First-principles data

HSE06 hybrid DFT predicts that Na4BiInO6 [C2] has a cell volume per atom of 12.7 Å3/atom.